Calculated properties

- ordered Ba0.5Sr0.5SO3 (C2/c, #15): DFT (r2SCAN) distance between the nearest sulfur and oxygen atoms 1.53 angstrom, distance between the nearest strontium and oxygen atoms 2.52 angstrom, distance between the nearest barium and oxygen atoms 2.78 angstrom
- F6H2Ir (P21/c, #14): r2SCAN+rVV10 distance between the nearest hydrogen and fluorine atoms 1.06 angstrom, distance between the nearest iridium and fluorine atoms 1.89 angstrom
- Ta2Cr3Fe (R-3m): DFT (r2SCAN) minimum Cr–Cr interatomic distance 2.40 angstrom, distance between the nearest chromium and iron atoms 2.47 angstrom, distance between the nearest tantalum and iron atoms 2.82 angstrom
- C10H10N2 (Fdd2): r2SCAN+rVV10 distance between the nearest carbon and hydrogen atoms 1.08 angstrom, distance between the nearest carbon and nitrogen atoms 1.32 angstrom, minimum C–C interatomic distance 1.37 angstrom